Simulation summary

Within r²SCAN, an O vacancy near the interface of HfO2/SiO2 on Si(001) (1.6 Å into the amorphous HfO2 from interface 2, the first interface of SiO2 with HfO2, at a site bonded to 3 Hf) (remark: one site in one model; shallow levels aren't counted; the defect moves or rebonds away from this site; a lower structure may be missing) is found to have a Fermi-level-independent charge state within the band gap of Si of 2 e.

Within r2SCAN+rVV10, an isolated slab with 7 metal-atom layers built from bulk ferroelectric Pca21 ZrO2 in the (100) orientation (polar axis c, bare) (remark: not checked against measurements) is found to have a CN_eff (cation layer 1 from the surface, two-face average) of 4.8, a CN_eff (cation layer 2 from the surface, two-face average) of 6.1, a CN_eff (cation layer 3 from the surface, two-face average) of 6.5 and a CN_eff (cation layer 4 from the surface, two-face average) of 6.6.

AlN (wurtzite), Sc content 50% of cation sites ((0001) film at +1% biaxial strain, one quasi-random Al24Sc24N48 cell, uniform polarization reversal through the layered hexagonal structure) was studied in HSE06 on r2SCAN+rVV10 geometries (remark: not checked against measurements), where its ΔEsw (switching barrier) equals 40.9 meV per formula unit.

Ti on Al's site in GaAl7N8 (Cm) (an ordered alloy, on the 4b site with 4 N neighbours at a mean 1.89 Å) was studied in r2SCAN with HSE06 band edges (remark: such peaks were too low in GaN; this method missed its lab check on levels), where its emission peak energy for radiative hole capture in charge state 0 equals 3.05 eV.

wurtzite AlN co-doped with Mg (25% of cation sites) and W (8.33% of cation sites) (stress-free, one quasi-random Al32Mg12W4N48 cell, single domain) was studied in GGA-PBEsol (remark: the same calculation in r2SCAN+rVV10 missed its lab check; the gap is narrow, which makes responses unsure), where its piezoelectric tensor component d33 equals 12.9 pm/V, its piezoelectric tensor component d31 equals -4.8 pm/V, its piezoelectric tensor component d15 equals -3.6 pm/V and its d33,f with in-plane substrate clamping, along c equals 8.60 pm/V.

A vacancy–hydrogen defect pair (V_{C}–H_{i}) in 4H-SiC (4H polytype, charge 0, spin 1/2, on the quasi-cubic site of C, about Cs symmetry, nucleus: C with 4 Si at 1.88 to 1.91 Å, 4.82 Å from the atom with the most spin) was studied in HSE, where its A(¹³C) principal value (smallest in magnitude) equals 22.1 MHz, its ¹³C hyperfine principal value A2 (intermediate in magnitude) equals 22.4 MHz, its largest-magnitude principal value of the ¹³C hyperfine tensor equals 32.7 MHz and its part of the ¹³C hyperfine constant a_iso due to core-electron spin polarization equals -3.05 MHz.

Within ωB97X-D3(BJ), the oxidative addition reaction Ni(PF3)3 + Si2H6 → Ni(SiH3)2(PF3)3 in the gas phase is found to have a q(Ni) (Hirshfeld, product) of -0.25 e.

Within LAK on r2SCAN geometries, a Ga atom (bonded to 4 O; to 5 O without the defect; 2.07 Å from the defect) at an O vacancy (charge +2; the missing O was bonded to 2 Ga and 1 Zn; nearest metals Ga at 2.1 Å, Ga at 2.7 Å, Zn at 2.7 Å, Ga at 3.4 Å and Zn at 3.9 Å) in a-InGaZnO4 obtained at a quenching rate of 270 K ps⁻¹ (remark: such values missed their lab check; a learned potential made the glass) is found to have a C_Q (e²qQ/h) of ⁷¹Ga of 10.4 MHz.

the elementary step Si(CH3)(OH)* + * → SiCH3* + OH* on Ru(0001) was studied in harmonic transition-state theory on RPBE//rev-vdW-DF2, where its log10(kf/s⁻¹) at 200 °C equals 4.8, its log10(kf/s⁻¹) at 300 °C equals 6.3, its log10(kf/s⁻¹) at 400 °C equals 7.3 and its log10 of the reverse rate coefficient in s⁻¹ per surface site at 300 °C, for unit coverages of the reacting species equals 8.1.

Within ωB97X-D3(BJ), gaseous PtO(OH)2⁺ (doublet, cation of: dihydroxooxoplatinum) is found to have a shortest central atom–ligand distance d(Pt–O) of 1.694 Å, a longest center-to-ligand Pt–O distance of 1.811 Å, a minimum O-Pt-O angle of 119 deg and a max. bond angle O-Pt-O of 121 deg.

Within LAK on r2SCAN geometries, an In atom (bonded to 4 O; to 5 O without the defect; 2.59 Å from the defect) at an O vacancy holding one H (charge +1; as H on metal; the missing O was bonded to 3 In and 1 Zn; nearest metals Zn at 1.8 Å, In at 2.2 Å, In at 2.4 Å, In at 2.6 Å and In at 3.2 Å) in amorphous 2:1:2 indium-gallium-zinc oxide (remark: such values missed their lab check, which had only other elements; a learned potential made the glass; the sign means little, as η is near 1) is found to have a ¹¹⁵In nuclear quadrupole coupling constant (C_Q) of 233 MHz.

Within r2SCAN with a full core hole, an O atom (neighbours Ga at 1.85 Å (which has 4 O), Zn at 1.90 Å (4 O), Ga at 1.90 Å (4 O)) in amorphous 1:3:6 indium-gallium-zinc oxide (defect-free, quenched sample 4, 1 eV broadening, energy scale calibrated to ZnO's measured peak) (remark: such values missed their lab check; a learned potential made the glass) is found to have an oxygen K-edge XAS onset (0.25 Mb cross-section threshold) of 532.64 eV, a spectral centroid Ec of the oxygen K-edge absorption in the range 528 to 548 eV of 538.78 eV, a 1st peak energy in O K-XANES (of 2 peaks) of 534.1 eV and an energy of the 2nd of 2 maxima in the oxygen K-edge X-ray absorption spectrum of 536.3 eV.

Within HSE06 on r2SCAN geometries, an H on metal at an O vacancy holding one H (charge +1) in amorphous In-Ga-Zn oxide (In:Ga:Zn = 3:1:2) (remark: such values missed their lab check, which had only other elements; a learned potential made the glass; some sites aren't minima in HSE06; some sites include a lasting rearrangement of the glass) is found to have an arithmetic mean of the ²H C_Q magnitudes at 19 sites of 0.052 MHz, a min abs(C_Q) for ²H over 19 sites of 0.033 MHz, a max. absolute ²H QCC (C_Q, 19 sites) of 0.074 MHz, a 1σ scatter of absolute ²H C_Q values over 19 sites of 0.012 MHz, a size of the quadrupole coupling C_Q of ²H (mean over the 4 sites where it's bonded to 2 In) of 0.056 MHz and a size of the quadrupole coupling C_Q of ²H (mean over the 3 sites where it's bonded to 3 In) of 0.043 MHz.

Within ωB97M-V//ωB97X-D3(BJ), the unimolecular gas-phase decomposition of TiF4(NH3) to TiF4 + NH3 (remark: not checked against measurements) is found to have a bond dissociation energy at 0 K of 0.75 eV.

a C5H5 adsorbate layer on the iridium (211) surface (1.82 nm² cell) was studied in RPBE//rev-vdW-DF2 (remark: not checked against measurements; a forced packing, past saturation), where its mean energy of formation per adsorbate from CH4(g) and H2(g) at 4.4 per nm² equals 6.79 eV and its mean energy of formation per adsorbate from CH4(g) and H2(g) at 4.9 per nm² equals 7.08 eV.

Phosphorus incorporated on the aluminum sublattice in alpha-Al2O3 (R-3c, rhombohedral) (charge +1, spin 1/2, about C3 symmetry, nucleus: O with 1 P at 1.64 Å and 3 Al at 1.94 to 2.16 Å, 1.64 Å from the atom with the most spin, mean of 3 alike) was studied in PBEsol on HSE06 geometries (remark: this charge is never the stable one), where its ¹⁷O hyperfine coupling (Axx + Ayy + Azz)/3 equals -54.5 MHz, its uniaxial hyperfine constant b of the oxygen-17 nucleus (A∥ = a + 2b) equals -9.01 MHz, its oxygen-17 quadrupole coupling constant (QCC) equals -5.59 MHz and its N↑ − N↓ in the atom's Voronoi cell equals 0.053 electrons.

Within ωB97X-D3(BJ), gaseous ZnCl(OiPr)⁺ (doublet, cation of: chloro(isopropoxo)zinc) (remark: the ion is at best metastable) is found to have a zero-point vibrational energy of 2.643 eV.

Within rev-vdW-DF2 on r2SCAN+rVV10 geometries, the reaction B-C + NH3 → B-NH2 + H-C of one molecule with one B-C bond in amorphous SiBCN with 8% H (modelled as Si28B24N54C8H10) (lowest found in a search over such bonds) (remark: the same calculation in r2SCAN+rVV10 missed its lab check on reaction energies; the glass is a bond-switching model; this glass's gap and easiest reactions may be those of defects) is found to have a ΔrE relative to the infinitely separated molecule and glass, negative if exoergic of -1.83 eV.

an O vacancy near the interface of a-Al2O3 on In2O3(001) in the bixbyite (Ia-3) structure (1.2 Å into the amorphous Al2O3 from interface 1) was studied in TASK (remark: one site in one model; shallow levels aren't counted; a lower structure may be missing), where its energetically favoured charge state throughout the energy gap of In2O3 in the bixbyite structure equals 2 e.

Within DD-PBE0 on HSE06 geometries, a gallium–gallium defect pair (Ga_{Si}–Ga_{Si}) in diamond cubic Si (Fd-3m, cubic) (charge -1, spin 1/2, about D3d symmetry, nucleus: Si with 4 Si at 2.35 to 2.36 Å, 7.61 Å from the atom with the most spin, mean of 6 alike) is found to have a N↑ − N↓ in the atom's Voronoi cell of 0.007 electrons.

Within r²SCAN, an O atom (bonded to 3 In and 1 Zn at 1.94 to 2.22 Å) in amorphous 10:1:1 indium-gallium-zinc oxide (defect-free, quenched sample 2) (remark: such values missed their lab check; a learned potential made the glass) is found to have a ¹⁷O QCC (C_Q) of -2.17 MHz and an asymmetry parameter of the nuclear quadrupole interaction of 0.52.

Si–Sn bond cleavage in SiH3-SnH3 (a cluster model of SiGeSn) by HF in aqueous solution (3 further explicit waters, etchant at 1 mol/L, associative path) was studied in PBE0-D3(BJ)/SMD//B3LYP-D4 (remark: this method missed its lab check), where its G(reactant complex) − G(separated reactants) at 25 °C equals 29.0 kJ mol⁻¹, its Gibbs activation energy ΔG‡ of TS1 measured from the separate reactants (2 H transfers with formation of the Si-F bond, 25 °C) equals 63.9 kJ mol⁻¹, its Gibbs free energy of the first intermediate (adduct) relative to the separated reactants at 25 °C equals 64.4 kJ mol⁻¹, its ΔG(IM2) relative to isolated reactants (bond cleaved, new group on central atom, T = 25 °C) equals 66.8 kJ mol⁻¹, its ΔG(separated reactants → TS3) at 25 °C with 2 H transfers in TS3 equals 71.8 kJ mol⁻¹ and its free energy of the product complex with respect to the isolated reactants at 25 °C equals -18.0 kJ mol⁻¹.

A Zn atom (bonded to 5 O at 1.96 to 2.23 Å) in amorphous 2:2:1 indium-gallium-zinc oxide (defect-free, quenched sample 3) was studied in r2SCAN with semicore states (remark: such values missed their lab check; a learned potential made the glass), where its C_Q (e²qQ/h) of ⁶⁷Zn equals -14.0 MHz.

the aqueous equilibrium [Ce(H2O)9]⁴⁺ + HO2⁻ ⇌ [Ce(HO2)(H2O)7]³⁺ + 2 H2O (ligand, in any protonation state: peroxide) was studied in LC-ωPBE-D3(BJ)/SMD//B3LYP-D4 with no outer waters (remark: the same calculation in ωB97M-V/SMD missed its lab check; the method's mean absolute error on like measurements is 8.8 log units), where its log₁₀ K_bind (25 °C) equals 33.8.